Calculated properties

low-density amorphous InGaZnO₄ (5.24 g/cm³), Zn atom (with a share of the trapped electrons; neighbours O at 1.92 and 1.95 Å; nearest metal In at 2.53 Å; 2.09 Å from the defect) at an O vacancy (charge 0; the missing O was bonded to 2 In and 1 Zn; nearest metals In at 1.8 Å, Zn at 2.1 Å, In at 2.5 Å, Ga at 3.1 Å and Ga at 3.6 Å) / r2SCAN meta-GGA (remark: such values missed their lab check; a learned potential made the glass) / nuclear quadrupole coupling constant C_Q of ⁶⁷Zn 47.4 MHz / η (EFG) 0.23